First-principles data

| Compound | Space group | System | Theory | Distance from the P atom to its nearest neighbour, Sn (charge 0) [Å] | Displacement of the P atom from the lattice site (charge 0) [Å] |
|---|---|---|---|---|---|
| rutile tin dioxide | P4₂/mnm | phosphorus replacing oxygen (PO) | r2SCAN meta-GGA | 2.32 | 0.44 |